Compound & Symmetry & Case & Theory & Result \\
\hline
Ba3In2O6 & R-3c & ion: H, by: interstitial, directions: 3 & HSE06 (on a learned potential's structures, which DFT didn't relax again where its forces were small, with any size correction from that potential's own relaxations, and in HSE06's lattice) & E$_m$ (H_i, 3D, HSE06) 0.48 eV \\
Pr$_3$Sm$_2$Ge$_3$ & I4cm, tetragonal & - & r²SCAN & average volume per atom 27.6 Å³/atom \\